Calculated properties

r²SCAN gives Li₂CeP₂ [P3̄m1, #164] a shear modulus of 37.4 GPa, a Young's modulus of 92.3 GPa, a Poisson ratio of 0.23, a density of 3.61 g/cm³, a hydrostatic bulk modulus of 57.4 GPa and a universal anisotropy index of 0.12. In the lab, Li2CeP2 (P-3m1) shows a density of 3.41 g/cm³ (anti-Ce2O2S (La2O3) type).
r²SCAN predicts that Mg₃Rh₂Au [P4/mmm, #123] has a shear modulus of 57.9 GPa, a Young's modulus of 149 GPa, a Poisson ratio of 0.29, a density of 8.48 g/cm³, a hydrostatic bulk modulus of 116 GPa and a universal anisotropy index of 0.42.
r²SCAN gives Y₂Pt₄CuAl₃ [P4̄m2, #115] a shear modulus of 40.3 GPa, a Young's modulus of 110 GPa, a Poisson ratio of 0.37, a density of 10.2 g/cm³, a hydrostatic bulk modulus of 141 GPa and a universal anisotropy index of 0.80.
r²SCAN gives HfRuSi [Ima2] a shear modulus of 121 GPa, a Young's modulus of 305 GPa, a Poisson ratio of 0.26, a density of 11 g/cm³, a hydrostatic bulk modulus of 215 GPa and a universal anisotropy index of 0.12.